Simulation summary

Q: What does rVV10 give for GeSb [R3m]?
A: The elastic modulus C33 is 36.74 GPa, the elastic modulus C44 is 11.99 GPa and the Poisson's ratio (Voigt–Reuss–Hill average) is 0.274.

Task: estimate the rev-vdW-DF2 result for TaNb₂MoS₈ [P6̄m2].
Answer: cell volume per atom 19 A^3/atom

Q: What does PBEsol give for Mg₃PdAu₅Zn₃ [Imm2] (+0.5% uniaxial strain along [100])?
A: The N(E) within ~0.4 eV of EF is 0.260 states/eV per atom, the strain energy is 0.197 meV/atom and the tension-positive uniaxial stress is 0.344 GPa.

Q: What does PET-MAD-S 1.6 (machine-learned potential) give for CsNa2Bi [Pmmn]?
A: The Voigt–Reuss–Hill shear modulus is 6.53 GPa, the VRH Young's modulus is 16.18 GPa, the Poisson's ratio (Voigt–Reuss–Hill average) is 0.240, the longitudinal sound speed in the polycrystalline material is 2.187 km/s, the transverse elastic wave velocity in the polycrystal is 1.280 km/s and the Debye characteristic temperature from elastic data is 123.1 K.

Q: What does PBEsol give for BaGe₃S₄ [Cmmm]?
A: The bulk modulus is 63 GPa.

Task: estimate the HSE03 result for W₃VS₆Se₂ [P3m1] (at 2 GPa).
Answer: net magnetic moment μ 0.1 μB/atom

Q: What does rSCAN give for Bi2RuFeO6 [R-3m] (remark: doubtful: it includes the strain energy of another functional's geometry)?
A: The ΔHf is -1.2 eV atom⁻¹.

Q: What does PBEsol give for CoAgAl₂ [Fm3̄m] (at 10 GPa)?
A: The N(E) within ~0.2 eV of EF is 0.530 states/eV per atom and the Fermi-surface average of vF is 5.565 10⁵ m/s.

Task: estimate the HSE03 result for Ca₂ScAgS₄ [P2/m].
Answer: theoretical electronic band gap 1.4 eV

Task: estimate the HSE06 result for TaCr₃S₈ [R3̄m] (spins 120° order).
Answer: net magnetic moment μ 0.0 μB/atom

Q: What does r2SCAN+rVV10 give for RbKAg2Te2 [P-3m1] (remark: doubtful: it includes the strain energy of another functional's geometry)?
A: The ΔHf is -0.7 eV atom⁻¹.

Task: estimate the r2SCAN+rVV10 result for W₂Ru₅Al [Amm2].
Answer: cell volume per atom 14 A^3/atom